At the r²SCAN level, antiperovskite Gd3AlC (ε_biax = -1.2% in the (001) plane) (remark: without LO-TO splitting) shows a highest zone-center phonon frequency of 288 cm-1.